DFT results

When BCl3_ads on molybdenum (321) is calculated with rev-vdW-DF2 (remark: some starts fell apart, so it may be short-lived), the shortest bond from adsorbate Cl to surface Mo is 2.53 Å, the shortest bond from adsorbate B to surface Mo is 2.33 Å and the longest Cl-B bond length within the adsorbate is 1.93 Å.